Na2Tl2V2O7 (P-3) / DFT-r2SCAN / density 5.55 g/cm³ / cohesive energy 4.87 eV/atom
VS₂ (vanadium sulfide) (R3) / r2SCAN+rVV10 / density 3.48 g/cm³ / energy above competing phases 36 meV/atom / cohesive energy 4.72 eV/atom / states at Fermi level 0.16 per eV per atom
PrAu2Ga2 (P4/nmm) / DFT-r2SCAN / density 10.96 g/cm³ / energy above competing phases -22 meV/atom / states at Fermi level 0.47 per eV per atom
NaBaZrSbO₆ (P4₂/mmc) / DFT-r2SCAN / density 5.77 g/cm³ / energy above competing phases 11 meV/atom / cohesive energy 5.52 eV/atom
NiO(OH)2 (P212121) / r2SCAN+U / density 3.66 g/cm³ / energy above competing phases 127 meV/atom
Mg30Pt17Zn2 (P-4m2) / DFT-r2SCAN / density 8.07 g/cm³ / energy above competing phases 43 meV/atom / cohesive energy 3.79 eV/atom / states at Fermi level 0.31 per eV per atom
Hf₂Ni₁₂P₇ (hafnium nickel phosphide) (P6̄) / DFT-r2SCAN / density 8.66 g/cm³ / energy above competing phases -18 meV/atom / cohesive energy 5.13 eV/atom / states at Fermi level 0.33 per eV per atom
Be₂GeSiN₄ (Pc) / DFT-r2SCAN / density 4.14 g/cm³ / energy above competing phases 3 meV/atom / cohesive energy 5.49 eV/atom
HfAs₂O₇ (Pa3̄) / DFT-r2SCAN / density 4.34 g/cm³ / energy above competing phases 41 meV/atom / cohesive energy 5.23 eV/atom
ordered inverse spinel Mg₂SnO₄ (P4₁22) / DFT-r2SCAN / density 4.77 g/cm³ / energy above competing phases -9 meV/atom / cohesive energy 5.07 eV/atom [experimental value: Mg2SnO4 (Fd-3m): density = 4.74 g/cm³]
Sr₄YBiSe₄ (strontium yttrium bismuth selenide) (I4/m) / DFT-r2SCAN / density 5.14 g/cm³ / cohesive energy 4.44 eV/atom
Cs2WO(O2)F4 (Cmc21) / r2SCAN+rVV10 / density 5.07 g/cm³ / energy above competing phases 75 meV/atom